Simulation summary

the study of adsorption in HSE06 (starting from r2SCAN's structures) run on Mg2MnNb2O8 (No. 15), (100) slab finished: E_ad of C using HSE06 = 7.10 eV
the study of adsorption in HSE06 (starting from r2SCAN+rVV10's structures) run on orthorhombic Sr2Si, (001) slab (remark: at this coverage) finished: E_ad of C using HSE06 = 3.11 eV
the study of adsorption in HSE06 (starting from r2SCAN's structures) run on α-Li2O, (111) slab finished: E_ad of C using HSE06 = 5.35 eV
the study of adsorption in HSE06 (starting from r2SCAN+rVV10's structures) run on chalcopyrite AgGaSe2, (110) slab finished: E_ad of C using HSE06 = 5.36 eV
the study of adsorption in HSE06 (starting from r2SCAN's structures) run on tetragonal chalcocite (Cu2S), (102) slab finished: E_ad of C using HSE06 = 4.90 eV